Computed values

Compound & Symmetry & Functional & Energy width ΔE of the hyperbolic window [eV] & Average imaginary part of the interband relative permittivity (800–2500 nm) \\
\hline
Y$_3$Pt$_2$Au & Cmmm & r²SCAN & 0.00 & 11 \\
Ca3Zn9In2 & Immm & r²SCAN & 0.00 & 49 \\
Sr2Pd3AuSn4 & P-4m2 & r²SCAN & 0.00 & 34 \\
YMg$_9$Cu$_3$ & C2/m & r²SCAN & 0.00 & 48 \\
Ca$_3$Pt$_7$Zn$_2$ & R$\bar{3}$m & r²SCAN & 0.00 & 44 \\
NiPd$_2$As$_4$ & C2/m & r²SCAN & 0.00 & 48 \\
MgNi$_3$Ge$_2$ & P6$_3$/mmc & r²SCAN & 0.00 & 28 \\
Sr$_2$Ir$_4$Sn$_3$Sb & P$\bar{4}$m2 & r²SCAN & 0.00 & 37 \\